According to DFT-PBEsol, the band of the O-H stretch of hydrogen-bonded OH bonded to two Al (the higher in wavenumber of 2 such; one mode per cell) at the reacting site before the step O-SiMe3* + Al2Me6 → O-Al2Me5* + SiMe4 (earlier: SiMe3(NMe2) binds at O-H and loses NMe2 as HNMe2) on hydroxylated α-Al2O3(0001), with 15.3 bridging OH per nm² (1.4 nm² cell) (remark: not checked against measurements) has an infrared intensity (per cell, field normal to the surface) of 130 km/mol. At the rev-vdW-DF2 level, the band of the Si-O stretch of OH bonded to Si (mixed with the motion of the slab's own bonds; the higher in wavenumber of 2 such; 2 modes per cell) at the reacting site before the step O-HfCl3* + glycol → O-HfCl2(OCH2CH2OH)* + HCl (earlier: HfCl4 binds at O-H and loses Cl as HCl) on α-cristobalite SiO2(101) with 4.9 single silanols per nm² (1.6 nm² cell) (remark: not checked against measurements) shows an infrared intensity (per cell, field normal to the surface) of 1.6 km/mol. At the DFT-PBEsol level, the band of the symmetric C-H stretch of CH3 bonded to C (4 modes per cell) at the reacting site after the step Hf(NEtMe)4 → Hf(NEtMe)3* + NEtMe* on unpassivated Ge(100) reconstructed into asymmetric dimers with p(2×2) periodicity (cell area 1.3 nm²) (remark: not checked against measurements; another conformer than in r2SCAN+rVV10; the product may have lower forms) shows an infrared intensity (per cell, field normal to the surface) of 14 km/mol. At the DFT-PBEsol level, the band of the symmetric N-C stretch of CH3 bonded to N (mixed with the rock of CH3 bonded to N; one mode per cell) at the reacting site after the step SiMe3(NMe2) → SiMe3* + NMe2* on clean Al(111) surface (cell area 1.1 nm²) (remark: not checked against measurements; the product may have lower forms) shows an infrared intensity (per cell, field normal to the surface) of 17 km/mol. At the DFT-PBEsol level, the band of the bend of OH bonded to In and Zr (the higher in wavenumber of 2 such; one mode per cell) at the reacting site before the step O-ZrCl3* + H2O → O-ZrCl2(OH)* + HCl (earlier: ZrCl4 binds at O-H and loses Cl as HCl) on amorphous InGaZnO4 with 6.9 OH per nm² (1.2 nm² cell) (remark: not checked against measurements; one small patch, and a learned potential made the glass; other bonds also changed, which the equation doesn't show; rough, from few k-points) shows an infrared intensity (per cell, summed over both in-plane directions) of 78 km/mol. At the rev-vdW-DF2 level, the band of the W-F stretch of F bonded to W (one mode per cell) at the reacting site after the step WF4* → WF3* + F* (earlier: WF6 dissociates at its bond to F, then the fragment gives F to the face) on clean Ru(0001) surface (cell area 1.0 nm²) (remark: not checked against measurements; the product may have lower forms) shows an infrared intensity (per cell, field normal to the surface) of 91 km/mol. According to DFT-PBEsol, the band of the rock of CH3 bonded to N (the 3rd highest in wavenumber of 3 such; 6 modes per cell) at the reacting site after the step O-H* + Hf(NMe2)4 → O-Hf(NMe2)3* + HNMe2 on Si$_{0.5}$Ge$_{0.5}$(100) in which the dimer Si carries OH and the dimer Ge carries H, alternating sides along the row (cell area 1.2 nm²) (remark: not checked against measurements; one random arrangement of the alloy; the product may have lower forms) has an infrared intensity (per cell, field normal to the surface) of 1.7 km/mol. According to rev-vdW-DF2, the band of the antisymmetric deformation of CH3 bonded to N (the higher in wavenumber of 2 such; 2 modes per cell) at the reacting site before the step NMe2* + H* → HNMe2 (earlier: HNMe2 dissociates at a bond to H) on clean Rh(111) surface (cell area 1.0 nm²) (remark: not checked against measurements) has an infrared intensity (per cell, field normal to the surface) of 3.1 km/mol. According to DFT-PBEsol, the band of the rock of CH3 bonded to Si (mixed with the antisymmetric Si-C stretch of CH3 bonded to Si; the lower in wavenumber of 2 such; 2 modes per cell) at the reacting site after the step O-H* + SiMe3(NMe2) → O-SiMe3* + HNMe2 on saturated AlN(10-10) with one Al–OH bond per topmost Al and one N–H bond per topmost N (cell area 0.9 nm²) (remark: not checked against measurements; the product may have lower forms) has an infrared intensity (per cell, field normal to the surface) of 4.7 km/mol. At the DFT-PBEsol level, the band of the rock of CH3 bonded to Al (mixed with the Al-C stretch of CH3 bonded to Al; the higher in wavenumber of 2 such; one mode per cell) at the reacting site after the step AlMe2(OiPr) → AlMe(OiPr)* + Me* on bare Mo(110) (1.1 nm² cell) (remark: not checked against measurements; the product may have lower forms) shows an infrared intensity (per cell, field normal to the surface) of 23 km/mol. According to rev-vdW-DF2, the band of the Ge-H stretch of GeH3 bonded to Si (the higher in wavenumber of 2 such; one mode per cell) at the reacting site after the step GeH4(g) → GeH3* + H* (at the two atoms of one dimer (bare Si and bare Sn)) on adsorbate-free Si(001)-(2x1) (cell area 2.4 nm²) (remark: not checked against measurements; the product may have lower forms) has an infrared intensity (per cell, field normal to the surface) of 31 km/mol. According to DFT-PBEsol, the band of the bend of CH bonded to two C (the 2nd highest in wavenumber of 3 such; one mode per cell) at the reacting site after the step aniline → NHPh* + H* (aniline dissociates at a bond to H) on bare Co(0001) (0.8 nm² cell) (remark: not checked against measurements; the product may have lower forms) has an infrared intensity (per cell, field normal to the surface) of 0.1 km/mol.